DFT results

Q: What does PBEsol on HSE06 geometries give for Ir at an interstitial site (Ir<sub>i</sub>) in β-Si<sub>3</sub>N<sub>4</sub> (charge +1, spin 1, about S6 symmetry, nucleus: Ir with 6 N at 2.46 Å and 6 Si at 2.81 Å, part of the defect and with the most spin) (remark: transition-metal guests' couplings missed their lab check; much of the isotropic part may be the PAW potential's error; the PAW potential made test molecules' isotropic parts too large; the orbital term is left out, and may be large; the isotropic part lacks core polarization)?
A: The A<sub>iso</sub>(¹⁹³Ir) is -95.5 MHz.